First-principles data

At the GGA-PBEsol level, Sr<sub>4</sub>Bi<sub>2</sub>Se [I4/mmm] shows a bulk modulus K of 32 GPa.